DFT results

diffusion of the pair of substitutional Si and a vacancy on Ni sites along the Σ3 (112)[1-10] symmetric tilt grain boundary in CsCl-type NiAl / RPBE (remark: not checked against measurements; the defect's lowest form includes an antisite, and might come apart) / defect formation energy at the boundary minus that of the same defect in bulk NiAl -0.66 eV